We ran PBEsol on ordered W₀.₅Mo₀.₅N (space group P3m1, No. 156) (-4.5% biaxial strain in the (0001) plane, other dimensions held) and found that its calculated band gap is 0.00 eV.